Computed values

According to r2SCAN+U+rVV10, MoBr4Cl (space group P-1) has a bulk modulus of 15 GPa.

At the r²SCAN level, Ti3V2N5 (space group P63/mmc) shows a bulk modulus of 281 GPa.

At the r²SCAN level, YCo (space group P63/mmc) shows a bulk modulus of 76 GPa.

At the r²SCAN level, ScMgCCl (space group P63mc) shows a bulk modulus of 85 GPa.

According to r²SCAN, Mn4Rh2IrPt (space group I4/mmm) has a bulk modulus of 179 GPa.

According to r²SCAN, Tb6CrSbTe (space group P-6) has a bulk modulus of 57 GPa.

At the r2SCAN+U level, Cs5Ni2Fe3O10 (space group Cc) shows a bulk modulus of 58 GPa.

According to r²SCAN, CeTaC2 (space group R-3m) has a bulk modulus of 218 GPa.